DFT results

Calculations on tetragonal CoAg2Zn5 [#139] with DFT-r2SCAN yield a formation energy from the elements of -0.02 eV atom⁻¹.
With r2SCAN+rVV10, we obtain for C10H28N32O8 [P-1] an electron effective mass along the a axis of 5.5 m0 and an electron effective mass at 18° from the c axis of 46 m0.